DFT results

crystal & space group & system & method & remark & result \\
\hline
alpha-Al$_2$O$_3$ & R$\bar{3}$c, No. 167 & vanadium atom occupying an Al lattice site, neutral defect with 2 unpaired electrons, concentration 1 × 10²⁰ cm⁻³ & HSE06 (partly with r2SCAN force constants) + T-matrix and Boltzmann transport & the same calculation in r2SCAN missed its lab check; leaves out scattering by the defect's spin or reorientation & mean phonon-defect scattering rate from the force-constant change alone (2 THz) 0.073 ns⁻¹; mean phonon-defect scattering rate from the force-constant change alone (3 THz) 0.38 ns⁻¹; mean phonon-defect scattering rate from the force-constant change alone (4 THz) 1.3 ns⁻¹; mean phonon-defect scattering rate from the force-constant change alone (6 THz) 7.4 ns⁻¹; mean phonon-defect scattering rate from the force-constant change alone (8 THz) 19 ns⁻¹; mean phonon-defect scattering rate from the force-constant change alone (12 THz) 49 ns⁻¹ \\
bixbyite In$_2$O$_3$ & Ia$\bar{3}$, No. 206 & Sc$_\text{In}$, indium site of C2 point symmetry, charge q = +2, scattering from mobile carriers omitted, [defect] = 1 × 10²⁶ m⁻³ & r2SCAN + T-matrix and Boltzmann transport & this method missed its lab check on dopants that give free carriers; the defect's scattering is probably a little low & mean phonon-defect scattering rate from the force-constant change alone (0.5 THz) 0.042 ns⁻¹; mean phonon-defect scattering rate from the force-constant change alone (1 THz) 0.63 ns⁻¹; mean phonon-defect scattering rate from the force-constant change alone (1.5 THz) 3.1 ns⁻¹; mean phonon-defect scattering rate from the force-constant change alone (2 THz) 12 ns⁻¹; mean phonon-defect scattering rate from the force-constant change alone (3 THz) 69 ns⁻¹; mean phonon-defect scattering rate from the force-constant change alone (4 THz) 72 ns⁻¹ \\
zinc-blende BP & F$\bar{4}$3m, No. 216 & H$_\text{P}$, 1×10²⁰ defects per cm³ in the -1 charge state, 1 unpaired spin each, H displaced from the lattice site, without phonon-carrier scattering & HSE06 (partly with r2SCAN force constants) + T-matrix and Boltzmann transport & the same calculation in r2SCAN missed its lab check on dopants that give free carriers; leaves out scattering by the defect's spin or reorientation; from a small supercell, whose images affect the defect strongly & mean phonon-defect scattering rate from the force-constant change alone (1.5 THz) 0.24 ns⁻¹; mean phonon-defect scattering rate from the force-constant change alone (2 THz) 0.87 ns⁻¹; mean phonon-defect scattering rate from the force-constant change alone (3 THz) 12 ns⁻¹; mean phonon-defect scattering rate from the force-constant change alone (4 THz) 150 ns⁻¹; mean phonon-defect scattering rate from the force-constant change alone (6 THz) 160 ns⁻¹; mean phonon-defect scattering rate from the force-constant change alone (8 THz) 140 ns⁻¹ \\
GaInZnO$_4$ & R3m, No. 160 & Sc$_\text{Ga}$, ordered model, charge q = 0, n$_{def}$ = 1×10²⁰ cm⁻³ & PBEsol (partly with r2SCAN force constants) + T-matrix and Boltzmann transport & the same calculation in r2SCAN missed its lab check; the real, disordered material conducts heat much less well & mean phonon-defect scattering rate from the force-constant change alone (2 THz) 0.69 ns⁻¹ \\